Calculated properties

Experiment gives B2O3 (amorphous) a thermal conductivity of 0.58 W/(m K) (300 K). r2SCAN predicts that B$_2$O$_3$-II (temperature: 300) has a lattice thermal conductivity along the most conductive direction at 300 K (BTE, r2SCAN) of 117.49 W/(m·K), a directionally averaged lattice thermal conductivity κ$_l$ at 300 K for a monoisotopic composition (Peierls–Boltzmann equation, r2SCAN) of 112.42 W/(m·K), a four-phonon scattering rate of heat-carrying phonons normalized to their total rate at 300 K (Boltzmann equation, r2SCAN functional) of 2.2 %, a phonon MFP at 50% of cumulative κ$_L$ at 300 K from the Boltzmann transport equation with r2SCAN of 163.9 nm, an aa component of the lattice thermal conductivity tensor at 300 K (BTE with r2SCAN force constants) of 117.49 W/(m·K) and a κ$_{lat}$,b (300 K, BTE, r2SCAN) of 98.41 W/(m·K).